Calculations on As2GaIn3P2 [Fmm2] with PBE+D3(BJ) (remark: doubtful: it includes the strain energy of another functional's geometry) yield a formation energy referenced to the P-4m2 phases of In2PAs and Ga2PAs of 7.349 meV per atom. With DFT (PBEsol), we obtain for AsGaInP [I2_12_12_1] a formation energy referenced to the P-4m2 phases of In2PAs and Ga2PAs of 6.279 meV per atom.